DFT results

ordered In<sub>0.75</sub>Ga<sub>0.25</sub>P<sub>0.75</sub>Sb<sub>0.25</sub> (No. 38), neutral antisite phosphorus on the gallium sublattice, 32-atom host supercell | HSE06 | calculated gap between filled and empty levels: 0.000 eV
ordered GaP<sub>0.25</sub>As<sub>0.5</sub>Sb<sub>0.25</sub> (No. 6), neutral missing gallium atom (next to 3 As and 1 Sb), 32-atom host supercell | LDA | calculated gap between filled and empty levels: 0.000 eV
NiB<sub>4</sub>O<sub>7</sub> (No. 63), boron-site aluminum (site 2 of 2), 1-in-16 replacement | DD-r²SCANH | calculated gap between filled and empty levels: 6.604 eV | net spin moment of the cell: 8 μB | largest spin moment on one atom: 1.785 μB
Zn<sub>2</sub>SiF<sub>8</sub> (No. 12), fluorine-site oxygen (2-fold site), 1-in-24 replacement | HSE06 | calculated gap between filled and empty levels: 3.510 eV | net spin moment of the cell: 1 μB | largest spin moment on one atom: 0.747 μB
MgCd<sub>2</sub>STe<sub>2</sub> (No. 156), cadmium-site indium (next to 3 S and 1 Te), 1-in-8 replacement | HSE06 | calculated gap between filled and empty levels: 0.000 eV
beta-CuCNS (No. 186), sulfur-site iodine, 1-in-8 replacement | DD-RSH-CAM | calculated gap between filled and empty levels: 2.522 eV | net spin moment of the cell: 1 μB | largest spin moment on one atom: 0.417 μB
Na<sub>2</sub>CaP<sub>2</sub>O<sub>7</sub> (No. 2), neutral missing phosphorus atom (site 1 of 2), 48-atom host supercell | HSE06 | calculated gap between filled and empty levels: 2.785 eV | net spin moment of the cell: 5 μB | largest spin moment on one atom: 1.487 μB
ordered In<sub>0.5</sub>Al<sub>0.5</sub>As<sub>0.5</sub>Sb<sub>0.5</sub> (No. 160), neutral missing indium atom (next to 1 As and 3 Sb), 32-atom host supercell | r²SCAN | calculated gap between filled and empty levels: 0.000 eV
Mg<sub>2</sub>SiO<sub>4</sub> (No. 36), oxygen-site carbon (site 1 of 4), 1-in-24 replacement | LMBJ | calculated gap between filled and empty levels: 3.823 eV
RbAu<sub>3</sub>Si (No. 146), neutral missing gold atom, 35-atom host supercell | mBEEF | calculated gap between filled and empty levels: 0.000 eV
Sn<sub>5</sub>GeSe<sub>6</sub> (No. 12), neutral antisite tin on the selenium sublattice (site 2 of 2), 36-atom host supercell | LDA | calculated gap between filled and empty levels: 0.000 eV
In<sub>2</sub>SnTe (No. 122), tin-site phosphorus, 1-in-8 replacement | r²SCAN | calculated gap between filled and empty levels: 0.000 eV